Simulation summary

crystal & symmetry & system & functional & remark & result & experiment \\
\hline
MgZn$_2$S$_3$ & P3m1 & - & PBEsol & - & volume 20.3 Å³/atom & - \\
HfZrSe2Te2 & C2/m & sheet, 1 layer & PBE+D3(BJ) & - & work function 4.85 eV & - \\
MnFePtNi & P4mm & neutral V$_\text{Ni}$, 32-atom supercell, referenced to the pure elements & r2SCAN & doubtful: it includes the strain energy of another functional's geometry & formation energy 1.52 eV & - \\
defect chalcopyrite CdAl$_2$Te$_4$ & - & - & PBE & - & lattice constant a 6.276 Å; lattice constant c 11.93 Å & a = 6.01, c = 12.2 Å \\
brucite (MgH$_2$O$_2$) & - & free-standing 2D crystal, number of layers: 2 & LDA & doubtful & hole mass (harmonic mean over directions) 1.058 m_e & - \\
CoCuAl$_2$ & Pmn2$_1$ & (100) surface plane, film thickness 4.1 Å & PBEsol & - & density of states within about 0.2 eV of the Fermi level 0.639 states/eV per atom & - \\
CoNiZrTiO$_6$ & R3 & - & rigid-ion Morse (force field) & - & volume 11.2 Å³/atom & - \\
NbWS$_4$ & Pm & - & PET-OMat-S (machine-learned potential) & doubtful: it includes the strain energy of another functional's geometry & formation energy -0.91 eV/atom & - \\
Al6PSb5 & Pm & - & RPBE & doubtful: it includes the strain energy of another functional's geometry & formation energy -0.23 eV/atom & - \\
AgP2VSe6 & C2 & sheet, 2 layers & r2SCAN+D3(BJ) & - & largest spin moment on one atom 1.960 μB & - \\
Mg$_2$ZnO$_3$ & Immm & (001) surface plane, film thickness 18.2 Å & r2SCAN & - & computed band gap 2.02 eV & - \\
ordered Na$_{0.5}$Li$_{0.5}$Ta$_{0.5}$Nb$_{0.5}$O$_3$ & R3 & - & HSE06@PBE & - & computed band gap 5.15 eV & - \\